When the reaction AsH3(g) + CH3* → AsH2* + CH4(g) (exchange with a surface group; the molecule's H atom bonds to the surface group's C atom, and the rest of the molecule stays on the surface) at a surface Ga atom on otherwise adsorbate-free GaAs(110) surface (with an H-terminated As neighbour, 1.35 nm² supercell) is calculated with r2SCAN+rVV10, the Bader partial charge of the reacting carbon atom at the transition state is -0.46 e, the Bader partial charge of the reacting arsenic atom at the transition state is 0.31 e and the Bader partial charge of the reacting hydrogen atom at the transition state is 0.18 e.